First-principles data

YRu2Hg3 (P6/mmm), on the lattice of YRu2Zn3 by PBEsol+SOC -> density of states within about 0.2 eV of the Fermi level 1.028 states/eV per atom, largest spin moment on one atom 0.357 μB, largest orbital moment on one atom, in size 0.040 μB